Calculated properties

[r2SCAN+rVV10] AgAlS2 (space group P3m1): calculated density = 4.56 g/cm^3, energy relative to competing phases = 53 meV/atom, crystal binding energy relative to isolated atoms = 4.11 eV atom⁻¹ [measured: AgAlS2 (chalcopyrite, I-42d): density = 3.94 g/cm³]
[r²SCAN] BiGaO3 (space group Pcca): calculated density = 7.79 g/cm^3, energy relative to competing phases = 16 meV/atom, crystal binding energy relative to isolated atoms = 4.41 eV atom⁻¹